1. BaAgPdZn2 (F222): r2SCAN+SOC (remark: doubtful: it includes the strain energy of another functional's geometry) energy of mixing ΔE_mix (reference states: BaAg2Zn2 and BaPd2Zn2, both in space group I4/mmm) 16.55 meV per atom